{"formula": "AuBe5-type ZrNi5", "sg": "F-43m", "xc": "r²SCAN", "interband ε2 at 3 eV": 14, "interband ε2 at 5 eV": 9.0}
{"formula": "RaSrMgWO6", "sg": "F-43m", "xc": "HSE", "calculated Eg [eV]": 4.34}